Computed values

With DFT-r2SCAN, we obtain for monoclinic Zr2NiP (P21/m) a volumetric mass density of 6.76 g/cm3, a decomposition energy (negative if stable) of -34 meV per atom, a cohesive energy per atom of 5.93 eV/atom and an electronic density of states at the Fermi level N(E_F) of 0.59 per eV per atom.
With DFT-r2SCAN, we obtain for rock-salt calcium monosulfide (Fm-3m) a volumetric mass density of 2.60 g/cm3 and a cohesive energy per atom of 4.98 eV/atom. When it is measured, the density is 2.58 g/cm³ (oldhamite, specific gravity) and the cohesive energy is 925 kJ/mol, or 4.79 eV per atom (heats of formation).